I-covered Cu(111) surface (atomic I adlayer), slab cell with a surface area of 0.9 nm² by RPBE//rev-vdW-DF2 → average formation energy per adsorbate at a coverage of 7.8 nm⁻², relative to gas-phase I2 -0.73 eV